DFT results

According to HSE06, of the electrons alone, at long wavelengths, lithium niobite (LiNbO2) has a birefringence of 1.337 and a n of 2.841. At the r2SCANh, of the electrons alone, at long wavelengths level, BaSn3O4 (barium tin oxide) (space group P-62c, #190) shows a birefringence of 0.085 and a n of 2.291.